Calculated properties

Within HSE06, the Pb_Hf defect in monoclinic HfO2 (lowest formation energy configuration for each q) (remark: not checked against measurements) is found to have a (0/-2) charge transition level above the VBM at -1.5% hydrostatic volume change of 3.324 eV, a (0/-2) charge transition level above the VBM at +1.5% hydrostatic volume change of 3.078 eV, a Fermi level above EV at which the stable charge state changes between 0 and -2, with -2% biaxial strain in the (001) plane of 3.505 eV, a Fermi level above EV at which the stable charge state changes between 0 and -2, with +2% biaxial strain in the (001) plane of 2.923 eV, a thermodynamic transition level ε(0/-2) relative to the valence band maximum, uniaxial stress along [100] giving -1% strain of 3.273 eV and a thermodynamic transition level ε(0/-2) relative to the valence band maximum, uniaxial stress along [100] giving +1% strain of 3.121 eV. Within HSE06, the Mn_i–Ga_Si center in Si (lowest formation energy configuration for each q) is found to have a (+1/0) charge transition level above the VBM at -1.5% hydrostatic volume change of 0.847 eV, a (+1/0) charge transition level above the VBM at +1.5% hydrostatic volume change of 0.908 eV, an Ev-referenced +1/0 charge-state transition energy at -2% biaxial strain in the (001) plane, most favourable orientation of 0.700 eV, an Ev-referenced +1/0 charge-state transition energy at +2% biaxial strain in the (001) plane, most favourable orientation of 0.715 eV, a defect level E(+1/0) − Ev in the most stable orientation, uniaxially stressed along [110] to -1% strain of 0.785 eV and a defect level E(+1/0) − Ev in the most stable orientation, uniaxially stressed along [110] to +1% strain of 0.849 eV. The H_i–B_Si center in sinoite (Si2N2O) (lowest formation energy configuration for each q) was studied in HSE06 (remark: the supercell may bias an open shell's anisotropy; not checked against measurements), where its (+1/0) charge transition level above the VBM at -1.5% hydrostatic volume change equals 0.240 eV, its Fermi level above EV at which the stable charge state changes between +1 and 0, with -2% biaxial strain in the (001) plane equals 0.636 eV and its thermodynamic transition level ε(+1/0) relative to the valence band maximum, uniaxial stress along [100] giving -1% strain equals 0.278 eV. Within HSE06, the V_S defect in zinc-blende ZnS (lowest formation energy configuration for each q) (remark: not checked against measurements) is found to have a (0/-1) charge transition level above the VBM at -1.5% hydrostatic volume change of 3.113 eV, a (0/-1) charge transition level above the VBM at +1.5% hydrostatic volume change of 3.180 eV, an Ev-referenced 0/-1 charge-state transition energy at -2% biaxial strain in the (001) plane, most favourable orientation of 2.901 eV, an Ev-referenced 0/-1 charge-state transition energy at +2% biaxial strain in the (001) plane, most favourable orientation of 3.027 eV, a defect level E(0/-1) − Ev in the most stable orientation, uniaxially stressed along [110] to -1% strain of 3.079 eV and a defect level E(0/-1) − Ev in the most stable orientation, uniaxially stressed along [110] to +1% strain of 3.131 eV.